{"compound": "oxygen vacancy near the a-ZrO2/a-Al2O3 interface", "system": "0.6 Å from interface 1 on the amorphous ZrO2 side, bonded to 3 Zr atoms, E_F at the valence-band top of amorphous ZrO2, relative to molecular O2", "method": "HISS", "remark": "one site in one model; not converged with the cell's size; not checked against measurements", "E_form(q = +1) [eV]": 1.44}
{"compound": "SiH2CH3 adsorbed on Si-terminated CoSi2(111) precovered with 1.8 PF3 per nm²", "system": "1.12 nm² cell", "method": "RPBE//rev-vdW-DF2", "remark": "the same calculation in rev-vdW-DF2 missed its lab check on clean surfaces", "ΔE_f (vs. CH4(g), SiH4(g), H2(g)) [eV]": 0.06, "change in adsorption energy relative to the clean surface (positive = weaker binding) [eV]": 0.05}
{"compound": "an O vacancy near the interface of amorphous Al2O3 on monolayer MoS2", "system": "2.8 Å into the amorphous Al2O3 from interface 2, at a site bonded to 3 Al, Fermi level at the VBM of monolayer MoS2, against O2 molecules", "method": "HISS", "remark": "one site in one model; includes a wider rearrangement of the stack; not checked against measurements", "E_form(q = +1) [eV]": 3.85}
{"compound": "cyclo[CH2CHCHCHCHCH](ads) on Rh(100)", "method": "r2SCAN+rVV10//rev-vdW-DF2", "remark": "the same calculation in rev-vdW-DF2 missed its lab check", "ΔE_f [CH4(g)/H2(g) reference] [eV]": 4.20}
{"compound": "interstitial H near the interface of HfO2/SiO2 on Si(110)", "system": "1.2 Å into the Si from interface 1, the upper (110) face of Si against SiO2, bonded to 1 O at charge +1, bonded to 1 Si at charge -1, Fermi level at the VBM of Si, against H2 molecules", "method": "hybrid DFT (HSE06)", "remark": "one site in one model; its depth differs with its charge; not checked against measurements", "E_form(q = +1) [eV]": 0.05, "E_form(q = -1) [eV]": 2.05}
{"compound": "cyclo[CCHCHCH(O)CHCH](ads) on Ir(100)", "method": "r2SCAN+rVV10//rev-vdW-DF2", "remark": "the same calculation in rev-vdW-DF2 missed its lab check", "ΔE_f (vs. H2O(g), CH4(g), H2(g)) [eV]": 5.78}
{"compound": "SiH2Cl on N(CH3)2-covered, Si-terminated NbSi2(10-12) (N(CH3)2 coverage 3.9 nm⁻²)", "system": "cell cross-section 1.53 nm^2", "method": "r2SCAN+rVV10//rev-vdW-DF2", "remark": "the same calculation in rev-vdW-DF2 missed its lab check on clean surfaces", "ΔE_f (vs. SiH4(g), HCl(g), H2(g)) [eV]": -1.59, "change in adsorption energy relative to the clean surface (positive = weaker binding) [eV]": 0.26}
{"compound": "Ir(PF3) adsorbed on Si-terminated IrSi(011) (axes b < a < c) precovered with 10.2 P per nm²", "system": "1.57 nm² cell", "method": "r2SCAN+rVV10//rev-vdW-DF2", "remark": "the same calculation in rev-vdW-DF2 missed its lab check on clean surfaces", "formation energy relative to Ir(s), HF(g), PH3(g) and H2(g) [eV]": -3.17, "change in adsorption energy relative to the clean surface (positive = weaker binding) [eV]": -0.41}
{"compound": "interstitial H near the interface of GeO2 on Ge(111)", "system": "1.2 Å into the amorphous GeO2 from interface 1, bonded to 1 O at charge +1, bonded to 1 O at charge -1, Fermi level at the VBM of Ge, against H2 molecules", "method": "HISS", "remark": "one site in one model; the H stays a proton, with its electrons on the stack's own atoms; not checked against measurements", "E_form(q = 0) [eV]": 0.55, "E_form(q = -1) [eV]": 1.29}
{"compound": "O interstitial near the Al2O3/4H-SiC(0001) interface", "system": "0.4 Å into the amorphous Al2O3 from interface 2, the C face, (000-1), of 4H-SiC against Al2O3, bonded to 1 C + 2 Si at charge +2, bonded to 1 Al + 1 C at charge -2, Fermi level at the VBM of 4H-SiC, against O2 molecules", "method": "HISS", "remark": "one site in one model; its depth differs with its charge; not checked against measurements", "E_form(q = +2) [eV]": -3.20}
{"compound": "Al(N(CH3)2)(EtCp) adsorbed on Al/Ru-terminated RuAl(110)", "method": "RPBE//rev-vdW-DF2", "remark": "the same calculation in rev-vdW-DF2 missed its lab check; an adsorbate's ring lies on the surface, and has nearly left its metal; some starts fell apart, so it may be short-lived", "formation energy relative to Al(s), CH4(g), NH3(g) and H2(g) [eV]": 9.32}
{"compound": "V_Si near the interface of SiO2 on the 4H polytype of SiC, (1-100) face", "system": "0.2 Å into the 4H-SiC from interface 2, at a site bonded to 3 C + 1 O, Fermi level at the VBM of 4H-SiC, against Si", "method": "HISS", "remark": "one site in one model; the defect moves or rebonds away from this site; not checked against measurements", "E_form(q = +2) [eV]": 5.30, "E_form(q = +1) [eV]": 6.64, "E_form(q = 0) [eV]": 8.83}
{"compound": "Cl on O's site in amorphous In-Zn oxide (In:Zn = 2:1)", "system": "at an O site originally bonded to Zn at 1.87 Å, In at 2.04 Å, Zn at 2.05 Å, Fermi level at the conduction band minimum, against ½Cl2 and ½O2", "method": "DFT (r2SCAN)", "remark": "a learned potential made the glass; not checked against measurements; one site in one model; includes a lasting rearrangement of the glass", "E_form, charge state +1 [eV]": -0.17}
{"compound": "Ga_Si near the SiO2/Al0.25Ga0.75N polar-face interfaces", "system": "2.0 Å into the amorphous SiO2 from interface 2, the N face, (000-1), of Al0.25Ga0.75N against SiO2, at a site bonded to 1 N + 3 O, Fermi level at the VBM of Al0.25Ga0.75N, against α-Ga and Si", "method": "DFT (r2SCAN)", "remark": "one site in one model; not converged with the cell's size; a broken-symmetry spin state; not checked against measurements", "E_form(q = +1) [eV]": 4.37}
{"compound": "vacant Ga site near the interface of pseudomorphic Al0.25Ga0.75N on GaN(0001)", "system": "1.6 Å into the Al0.25Ga0.75N from interface 1, the Ga face, (0001), of GaN against Al0.25Ga0.75N, at a site bonded to 4 N, Fermi level at the VBM of GaN, against α-Ga", "method": "DFT (r2SCAN)", "remark": "one site in one model; the defect moves or rebonds away from this site; not checked against measurements", "E_form(q = +3) [eV]": 7.11, "E_form(q = +2) [eV]": 7.50}
{"compound": "one N atom replacing one O atom in amorphous Ga-Zn oxide (Ga:Zn atomic ratio 5:1)", "system": "in place of an O atom that had three Ga neighbors at 1.84, 1.86 and 2.01 Å, Fermi level at the bottom of the conduction band, with 1/2 N2 and 1/2 O2 as references", "method": "DFT (r2SCAN)", "remark": "a learned potential made the glass; not checked against measurements, and a related check on crystals missed; one site in one model; may include the glass's own relaxation", "E_form, charge state -1 [eV]": 3.66}
{"compound": "interstitial H in amorphous In-Sn-Zn oxide (In:Sn:Zn = 4:1:1)", "system": "mean over 5 sites with 2 In + 1 Zn around the hydroxyl's O, Fermi level at the conduction band minimum, against ½H2", "method": "hybrid DFT (HSE06)", "remark": "a learned potential made the glass; not checked against measurements", "E_form, charge state +1 [eV]": -1.17}
{"compound": "substitutional S on the O site near the interface of amorphous HfO2 on monolayer MoS2", "system": "0.9 Å into the amorphous HfO2 from interface 2, at a site bonded to 3 Hf, Fermi level at the VBM of monolayer MoS2, against orthorhombic S8 and O2 molecules", "method": "HISS", "remark": "one site in one model; includes a wider rearrangement of the stack; not checked against measurements", "E_form(q = +1) [eV]": 1.65}
{"compound": "Hf(CH3)Cp2 adsorbed on Hf/N-terminated HfN(100)", "method": "RPBE//rev-vdW-DF2", "remark": "the same calculation in rev-vdW-DF2 missed its lab check", "ΔE_f (vs. Hf(s), CH4(g), H2(g)) [eV]": 12.77}
{"compound": "interstitial O near the interface of amorphous HfO2 on amorphous InGaZnO4", "system": "3.2 Å into the amorphous HfO2 from interface 2, bonded to 1 Hf + 1 O at charge +2, bonded to 1 Ga + 2 In + 1 Zn at charge -2, Fermi level at the VBM of amorphous InGaZnO4, against O2 molecules", "method": "DFT (r2SCAN)", "remark": "one site in one model; the defect moves or rebonds away from this site; not checked against measurements", "E_form(q = 0) [eV]": 0.56}
{"compound": "Ga replacing As near the interface between an Al2O3 overlayer and cation-terminated In0.5Ga0.5As(001)", "system": "4.7 Å into the In0.5Ga0.5As from interface 2, the lower cation-terminated (001) face of In0.5Ga0.5As against Al2O3, at a site bonded to 2 Ga + 2 In, Fermi level at the VBM of In0.5Ga0.5As, against α-Ga and grey As", "method": "DFT (r2SCAN)", "remark": "one site in one model; not converged with the cell's size; not checked against measurements", "E_form(q = +2) [eV]": 2.72, "E_form(q = 0) [eV]": 2.08}
{"compound": "AlH(dmap) adsorbed on Al-terminated Ni2Al3(10-11)", "system": "dmap: 1-dimethylamino-2-propoxide", "method": "rev-vdW-DF2", "remark": "this method missed its lab check", "E_f [Al(s)/CH4(g)/H2O(g)/NH3(g)/H2(g) references] [eV]": 1.74}
{"compound": "O vacancy near the Al2O3/In-terminated InP(001) interface", "system": "1.1 Å into the amorphous Al2O3 from interface 1, the upper cation-terminated (001) face of InP against Al2O3, at a site bonded to 2 Al + 1 In, Fermi level at the VBM of InP, against O2 molecules", "method": "DFT (r2SCAN)", "remark": "one site in one model; a lower structure may be missing; not checked against measurements", "E_form(q = +2) [eV]": 3.07}
{"compound": "Ni(dmap) adsorbed on Ni/Si-terminated NiSi(111) precovered with 13.0 Si per nm²", "system": "1.54 nm² cell, dmap: 1-dimethylamino-2-propoxide", "method": "r2SCAN+rVV10//rev-vdW-DF2", "remark": "the same calculation in rev-vdW-DF2 missed its lab check on clean surfaces; the surface itself rearranges; the search may have missed a lower arrangement of the layer", "E_f [Ni(s)/CH4(g)/H2O(g)/NH3(g)/H2(g) references] [eV]": 1.99}
{"compound": "OOH on Ru(0001) with 9.8 preadsorbed CO per nm²", "system": "cell cross-section 1.02 nm^2", "method": "RPBE//rev-vdW-DF2", "remark": "the same calculation in rev-vdW-DF2 missed its lab check on clean surfaces; an adsorbed state may be short-lived", "ΔE_f [H2O(g)/H2(g) reference] [eV]": 3.59}
{"compound": "interstitial-type O defect near the boundary of non-crystalline Al2O3 on non-crystalline In3GaZn2O8", "system": "1.3 Å from interface 1 in a-Al2O3, bonded to 2 O for q = +2 and to 3 Al for q = -2, E_F at the VBM of a-In3GaZn2O8, relative to O2 molecules", "method": "HISS", "remark": "one site in one model; the defect moves or rebonds away from this site; its depth differs with its charge; not checked against measurements", "E_form(q = -1) [eV]": 4.49, "E_form(q = -2) [eV]": 6.25}
{"compound": "interstitial H near the interface of Al2O3 on Ge(001)", "system": "0.2 Å into the Ge from interface 1, the upper (001) face of Ge against Al2O3, bonded to 1 O at charge +1, bonded to 1 Ge at charge -1, Fermi level at the VBM of Ge, against H2 molecules", "method": "DFT (r2SCAN)", "remark": "one site in one model; not converged with the cell's size; not checked against measurements", "E_form(q = 0) [eV]": 0.73}
{"compound": "near-interface Si vacancy in SiO2/Si(111)", "system": "at a depth of 8.0 Å in the Si from interface 1, site bound to 4 Si, Fermi energy at the Si valence band edge, Si as reference state", "method": "DFT (r2SCAN)", "remark": "one site in one model; a nearby site is lower; a lower state of another sort isn't counted; not checked against measurements", "E_form(q = -1) [eV]": 4.49}
{"compound": "cyclo[CH2CH2CH2CH2CH2CH2CH2CH] adsorbed on Al/Cu-terminated η2-CuAl(001) (axes b < c < a)", "method": "r2SCAN+rVV10//rev-vdW-DF2", "remark": "the same calculation in rev-vdW-DF2 missed its lab check", "ΔE_f [CH4(g)/H2(g) reference] [eV]": 5.88}
{"compound": "SiHCl2 adsorbed on Ru/Si-terminated CsCl-type RuSi(110) precovered with 16.5 Ru per nm²", "system": "cell cross-section 0.97 nm^2", "method": "r2SCAN+rVV10//rev-vdW-DF2", "remark": "the same calculation in rev-vdW-DF2 missed its lab check on clean surfaces; the surface itself rearranges; the program warned about an electronic state; an adsorbed state may be short-lived", "ΔE_f (vs. HCl(g), SiH4(g), H2(g)) [eV]": -4.29, "change in adsorption energy relative to the clean surface (positive = weaker binding) [eV]": -1.01}
{"compound": "interface-adjacent O interstitial in the HfO2/GaN(0001) heterostructure", "system": "1.0 Å into the amorphous HfO2 from interface 1, the Ga face, (0001), of GaN against HfO2, bonded to 2 Ga + 1 N at charge +2, bonded to 1 Ga + 2 Hf at charge -2, Fermi level at the VBM of GaN, against O2 molecules", "method": "DFT (r2SCAN)", "remark": "one site in one model; its depth differs with its charge; not checked against measurements", "E_form(q = +1) [eV]": 0.67}
{"compound": "O adatom on O-precovered (11.8 per nm²), Si-terminated TaSi2(10-12)", "system": "cell cross-section 1.53 nm^2", "method": "rev-vdW-DF2", "remark": "this method missed its lab check on clean surfaces; the surface itself rearranges; the layer rearranges into a lower form than its reference; the layer has a lower arrangement that the search missed", "ΔE_f [H2O(g)/H2(g) reference] [eV]": -1.71, "change in adsorption energy relative to the clean surface (positive = weaker binding) [eV]": -0.23}